compound  space group  case  theory  remark  binding energy to the dislocation (positive if they attract, charge +1) [eV]
AsGa  F-43m  As-site S at the As-core Frank partial dislocation of vacancy character, Burgers vector 1/3⟨111⟩, line along ⟨110⟩, fault plane (111), lowest core structure found, one defect per 16.0 Å of line  r2SCAN  this method missed its lab check in Si; the clean core has a lower form, which was corrected for; includes the potential of a charged line, which depends on the cell  0.84